compound, symmetry, case, theory, remark, formation energy [eV]
ordered Cd0.25Zn0.75S0.75Te0.25, R3m, "Zn_i^{0} defect, 32-atom supercell, elemental reference states", HSE06, -, 1.9
scandium trifluoride (ScF3), R-3c, "Vac_F^{0} defect, 32-atom supercell, F-rich conditions", r²SCAN, doubtful: it includes the strain energy of another functional's geometry, 6.8
Pt4Au5, I4/mmm, "neutral H interstitial, 27-atom cell, Pt-rich", HSE06, doubtful: it includes the strain energy of another functional's geometry, 0.1
PdPt3S4, P42/m, "Pd_S^{0} defect, 32-atom supercell, elemental reference states", r²SCAN+SOC, -, 2.8
V2Ir3Pt3, P-6m2, "Ir_Pt^{0} defect, 24-atom supercell, elemental reference states", PBEsol, -, -0.2
Fe4RhNi3, Pmma, "Vac_Ni^{0} defect (site 2 of 3), 32-atom supercell, elemental reference states", PET-OMat-S (machine-learned potential), -, 1.9
Ca5In, P4/mmm, "Vac_Ca^{0} defect (site 2 of 3), 24-atom supercell, Ca-rich conditions", r²SCAN, -, 1.5
Zr3SiO8, I-42m, "Vac_Zr^{0} defect (8-fold site), 24-atom supercell, elemental reference states", LAK, doubtful: it includes the strain energy of another functional's geometry, 18.1
Ag7Sn, Fm-3m, "Sn_Ag^{0} defect (next to 10 Ag and 2 Sn), 32-atom supercell, Sn-rich conditions", HSE06, doubtful: it includes the strain energy of another functional's geometry, 0.5
MgMo4Ir5, P4/mmm, "Vac_Ir^{0} defect (site 3 of 3), 40-atom supercell, elemental reference states", TM, doubtful: it includes the strain energy of another functional's geometry, 3.8
Hf2NiAl3, R-3m, "Vac_Hf^{0} defect, 24-atom supercell, elemental reference states", HSE06, doubtful: it includes the strain energy of another functional's geometry, 2.5
La2CN3Cl, Cmmm, "Vac_La^{0} defect (6-fold site), 28-atom supercell, elemental reference states", r²SCAN+rVV10, -, 7.4
TiRhPdGa, I-4m2, "Ti_Ga^{0} defect, 32-atom supercell, elemental reference states", r²SCAN+SOC, -, 0.9
Na2ScAgF6, R3, "F_i^{0} defect, 30-atom supercell, elemental reference states", PBEsol, -, -0.9
MgPd2Au5, Pbam, "Mg_Pd^{0} defect, 32-atom supercell, elemental reference states", MACE-MPA-0 (machine-learned potential), -, -0.8
MoPt2SiGe2, Pmc21, "C_i^{0} defect, 24-atom supercell, elemental reference states", r²SCAN, -, 2.3
Ca4HfNb3N8, R-3m, "Nb_Ca^{0} defect (site 1 of 2), 32-atom supercell, elemental reference states", PBEsol, -, 0.9
CaAu4Al8Si, P4mm, "neutral Au vacancy (site 1 of 4), 28-atom cell, from the pure elements", SevenNet-0 (machine-learned potential), -, 2.0
Cs2AgFeCl6, Fm-3m, "neutral Ag interstitial, 40-atom cell, from the pure elements", PBEsol, not the ground state, 1.1
ordered In0.25Ga0.75As0.25Sb0.75, R3m, "H_i^{0} defect, 32-atom supercell, elemental reference states", r²SCAN+D4, doubtful: it includes the strain energy of another functional's geometry, 1.1
RuCoCu2Al6, P3m1, "Vac_Al^{0} defect (site 4 of 6), 40-atom supercell, elemental reference states", AM05, doubtful: it includes the strain energy of another functional's geometry, 3.1
Zr2Zn3, P4/mbm, "neutral Zn vacancy (4-fold site), 30-atom cell, Zr-rich", vdW-DF2, doubtful: it includes the strain energy of another functional's geometry, 1.1
MgY3Ni8, Cm, "Vac_Ni^{0} defect (site 2 of 4), 36-atom supercell, elemental reference states", PET-OMat-S (machine-learned potential), -, 1.9
RuNiAl12, Amm2, "neutral Ni interstitial, 28-atom cell, from the pure elements", PET-OMat-S (machine-learned potential), -, -0.6